Calculated properties

[r2SCAN] monoclinic CaBi2O4 [C2/m] (remark: doubtful: it includes the strain energy of another functional's geometry): formation energy = -1.9 eV per atom
[PBEsol+DMFT] rhombohedral NbS2 [R-3m]: largest local d moment surviving at long times in the paramagnet = 0.160 Bohr magnetons, largest instantaneous d-shell moment m_inst = 1.676 Bohr magnetons, m*/m_band = 1.116